B2 Ga1 N3 (Imm2, no. 44) was studied in GGA-PBEsol, where its bulk modulus B0 equals 300 GPa.